rev-vdW-DF2 gives Zr adatom on free-standing monolayer 2H-MoSe2 (remark: the same atoms are lower as another defect; not checked against measurements) a formation enthalpy of the neutral defect relative to hcp Zr of 3.75 eV.
r2SCAN+rVV10 predicts that Ta_W in free-standing monolayer 2H-WSe2 under 4% biaxial tensile strain (remark: a lower bound, as the guest's own compounds aren't counted; not checked against measurements) has a formation energy of the neutral defect under W-rich conditions, with μ_Ta referenced to bcc Ta of -1.12 eV and a formation energy of the neutral defect under Se-rich conditions, with μ_Ta referenced to bcc Ta of -2.61 eV.
HSE predicts that Zn on Sn's site beside a vacancy of S in free-standing monolayer 1T-SnS2 (remark: not checked against measurements) has a formation energy when neutral (from hcp Zn, α-Sn and α-S) of 1.06 eV.
r2SCAN+rVV10 gives an adatom of Ti on free-standing monolayer MoS2 (2H) under 2% biaxial tension (remark: not checked against measurements) a formation enthalpy of the neutral defect relative to hcp Ti of 1.66 eV.